Simulation summary

Compound  System  Theory  Remark  Net Bader charge on the adsorbate's original atoms [e]  Work function change on adsorption [eV]
XeF2 adsorbed on TiN(111) whose next N layer is made up entirely of O, with one H per three O, attached to O  coverage 1.08 per nm², reacted: split into Xe (unbound) and 2 × F (on Ti), 2 Xe-F bonds opened  r2SCAN+rVV10  an idealized termination  -1.31  0.87